Calculated properties

* rhombohedral ordered PbSe0.5S0.5 (R-3m), temperature: 600, bands: hse06, doping: 20: Boltzmann transport in two models of scattering (r2SCAN's bands fitted to HSE06's, with spin-orbit coupling) two-signed thermopower at 600 K -8 μV/K
* Bi4Te3S3 (R3m), temperature: 600, bands: hse06, doping: 20: Boltzmann transport in two models of scattering (r2SCAN's bands fitted to HSE06's, with spin-orbit coupling) two-signed thermopower at 600 K 0.0 μV/K
* monoclinic RhSnS (P2_1/c), temperature: 600, bands: hse06, doping: 19: Boltzmann transport in two models of scattering (r2SCAN's bands fitted to HSE06's, with spin-orbit coupling) two-signed thermopower at 600 K -238 μV/K
* orthorhombic Cu2CdGeTe2Se2 (Fmm2), temperature: 600, bands: hse06, doping: 19: Boltzmann transport in two models of scattering (r2SCAN's bands fitted to HSE06's, with spin-orbit coupling) two-signed thermopower at 600 K -71 μV/K
* rhombohedral Y2CSe (R-3m), temperature: 600, bands: hse06, doping: 19: Boltzmann transport in two models of scattering (r2SCAN's bands fitted to HSE06's, with spin-orbit coupling) two-signed thermopower at 600 K 0.0 μV/K